DFT results

compound  symmetry  case  functional  remark  minimum N–Ti interatomic distance in charge state -3 [Å]
rhombohedral ordered PbZr0.5Ti0.5O3  No. 160  nitrogen at an interstitial site (N_i)  DFT-HSE06  the guest may have taken a host atom's site  1.84